First-principles data

r²SCAN run on Fe5RhPt2 in I4/mmm, -1% biaxial strain in the (001) plane finished: magnetic moment = 2.01 μB/atom
r2SCAN+rVV10 run on NbMn2S6 in C2/m finished: magnetic moment = 0.58 μB/atom
SCAN run on CaFe2B2 in I4/mmm, at 2 GPa finished: magnetic moment = 0.41 μB/atom
r2SCAN+D3(BJ)+SOC run on Zr2TiVS8 in P-3m1, at 2 GPa finished: magnetic moment = 0.08 μB/atom
WC run on PdFeCl4 in I-4, spins parallel finished: magnetic moment = 0.67 μB/atom
LDA run on beta-MnB, spins 90° spiral finished: magnetic moment = 0.00 μB/atom [experiment: MnB (Pnma): saturation moment per atom = 0.96 μB (extrapolated to 0 K)]
LDA run on CrSCl in P3m1, at 6 GPa finished: magnetic moment = 1.00 μB/atom
MS1 run on Fe5Pt3 in I-4m2 finished: magnetic moment = 1.95 μB/atom
r²SCAN run on PbCoS2 in P4/nmm, spins alternating (110) planes (remark: doubtful) finished: magnetic moment = 0.00 μB/atom
HSE12s run on EuSrTi2O6 in I-42m, at 2 GPa finished: magnetic moment = 0.70 μB/atom
PBEsol run on Ce2CoNiN in P4/mmm finished: magnetic moment = 0.17 μB/atom
LDA run on Co2Ni2GeSi in P4mm finished: magnetic moment = 0.00 μB/atom
PBEsol run on Co2Cu in I4/mcm finished: magnetic moment = 1.12 μB/atom
MS-B86bl run on BaLaRu2O6 in P4/mmm finished: magnetic moment = 0.30 μB/atom
PBEsol run on MgVO3 in Cmcm, -3% biaxial strain in the (010) plane finished: magnetic moment = 0.20 μB/atom
HSE06 run on VInSbF6 in P3, spins parallel finished: magnetic moment = 0.33 μB/atom
mBEEF run on Fe4PtPd in F-43m, spins parallel finished: magnetic moment = 1.97 μB/atom
HSE06 run on Pb4MnSe2Te3 in I4mm, -1.2% biaxial strain in the (001) plane (remark: not the ground state) finished: magnetic moment = 0.50 μB/atom
rMGGAC run on Mg5Pd4Fe in P4/mmm finished: magnetic moment = 0.28 μB/atom
HISS run on BaGd2Se3 in C2/m finished: magnetic moment = 0.00 μB/atom
PBEsol run on CoNi3 in P-6m2, +1.5% biaxial strain in the (0001) plane finished: magnetic moment = 0.88 μB/atom [experiment: unstrained Co0.25Ni0.75 (alloy, Fm-3m): saturation moment per atom = 0.89 μB]
PBEsol run on Fe9Al2Ge in P-3m1 finished: magnetic moment = 1.68 μB/atom
LAK run on NiWO4 in P2/c, +2% biaxial strain in the (010) plane finished: magnetic moment = 0.33 μB/atom
optB86b-vdW run on Zr2FeIn3 in P63/mmc (remark: not the ground state) finished: magnetic moment = 0.37 μB/atom